First-principles data

1. O vacancy with added 2 H near the interface of SiO2 on Si(001) (model 2), z = 5.2 Å into amorphous SiO2, with z = 0 at interface 1: r²SCAN (remark: one site in one model; this method missed its lab check) Si-H bond length, charge state 0 1.463 Å, harmonic Si-H stretch wavenumber, charge state 0 2328 cm^-1, anharmonic Si-H stretch LVM frequency, charge state 0 2265 cm^-1, Si-D stretch frequency in the harmonic approximation, charge state 0 1675 cm^-1, anharmonic stretch wavenumber of the Si-D bond, charge 0 1642 cm^-1